Simulation summary

With B2GP-PLYP-D3(BJ)//ωB97X-D3(BJ), we obtain for the gas-phase dissociative electron attachment e⁻ + NMe2Pr → CH3NCH2CH2CH3 + CH3⁻ (parent molecule: N,N-dimethylpropylamine) (remark: not checked against measurements) a thermodynamic threshold (T = 0 K) of 3.22 eV.